First-principles data

compound  system  method  remark  result
V_O defect in the interface region of a-La2O3 on a-SiO2  3.3 Å into the amorphous SiO2 from interface 1, at a site bonded to 2 Si  DFT-HSE06  one site in one model; a metastable level; this method missed its lab check  (+1/0) charge transition level above the a-SiO2 VBM 2.29 eV; conduction band minimum of amorphous SiO2 minus the (+1/0) charge transition level 5.18 eV; (0/-1) charge transition level above the a-La2O3 VBM 4.26 eV; conduction band minimum of amorphous La2O3 minus the (0/-1) charge transition level 0.47 eV; (0/-1) charge transition level above the a-SiO2 VBM 6.28 eV; conduction band minimum of amorphous SiO2 minus the (0/-1) charge transition level 1.20 eV
H interstitial near the o-HfO2(100)/a-SiO2 interface  3.5 Å into the orthorhombic HfO2 from interface 1, bonded to 1 O at charge +1, bonded to 3 Hf at charge -1  DFT-HSE06  one site in one model; a metastable level; the H stays a proton, with its electrons on the stack's own atoms; this method missed its lab check  (0/-1) charge transition level above the a-SiO2 VBM 3.03 eV; conduction band minimum of amorphous SiO2 minus the (0/-1) charge transition level 4.44 eV